We ran r2SCAN on InGa$_2$Y$_3$N$_6$ (Amm2, No. 38) and found that its computed bandgap is 0.00 eV.
When Sr$_2$Ca$_2$AsBiO (I4mm, No. 107) is calculated with PBE0-1/3, the computed bandgap is 2.71 eV.
When ScAgCu$_2$F$_8$ (I-4, No. 82) (under biaxial strain of +2.4% in the (001) plane) is calculated with PBE0, the computed bandgap is 3.92 eV.
When Sn$_4$S$_6$SeTe (P3m1, No. 156) (with the lattice vectors of Zr$_4$S$_6$SeTe) is calculated with rev-vdW-DF2, the computed bandgap is 0.00 eV.
We ran optB88-vdW on Zr$_2$Ti$_2$Au (Cmmm, No. 65) and found that its computed bandgap is 0.00 eV.
We ran GFN1-xTB (tight binding) on InB3N4 (Amm2) (+1.5% biaxial strain in the (010) plane, other dimensions held) (remark: doubtful: it relaxed to a cell whose proportions differ from the given one's by over 8%) and found that its computed bandgap is 0.00 eV.
When BaLaTi$_2$N$_5$ (P4/mmm, No. 123) is calculated with SCAN, the computed bandgap is 0.00 eV.
We ran r2SCAN+D3(BJ)+SOC on AuPd$_2$CuSn$_2$ (P3m1, No. 156) (-0.5% strain applied along the [1-100] axis) and found that its computed bandgap is 0.00 eV.
We ran mTASK on Mg$_2$HgC$_3$N$_6$ (C2/m, No. 12) and found that its computed bandgap is 2.11 eV.
We ran rev-vdW-DF2 on Sc$_3$TeS$_2$ (P-3m1, No. 164) and found that its computed bandgap is 0.00 eV.
We ran r2SCAN on Fe8Ag (I4/mmm) (-3.6% biaxial strain in the (001) plane) and found that its computed bandgap is 0.00 eV.
We ran HSE06 on Mo$_5$Ru$_3$Ni$_2$ (Cm, No. 8) (under an applied pressure of 2.5 GPa) and found that its computed bandgap is 0.00 eV.
We ran r2SCAN on BaSrNiSbO6 (F-43m) (+1% biaxial strain in the (001) plane) and found that its computed bandgap is 0.00 eV.
When IrAlCl6 (C2/m) (on the lattice of CoAlCl6) is calculated with HSE06, the computed bandgap is 3.58 eV.
We ran r2SCAN+rVV10 on Ti$_2$Co$_3$NiAl$_{10}$ (Amm2, No. 38) (+1.6% strain applied along the [010] axis) and found that its computed bandgap is 0.00 eV.
We ran HSE06 on Al$_5$N$_2$PAs$_2$ (R3m, No. 160) and found that its computed bandgap is 0.00 eV.